First-principles data

4H-SiC, Al_{Si}, 4H, hexagonal silicon site, -1 charge state, defect density 1e20 cm⁻³, electron-phonon scattering neglected, isotropic average / r2SCAN + T-matrix and Boltzmann transport (remark: this method missed its lab check on dopants that give free carriers; the defect's scattering is probably a little low) / decrease in the lattice contribution to the thermal conductivity at 300 K: 9.8 % / thermal resistivity increment ΔW (300 K): 0.25 m K/kW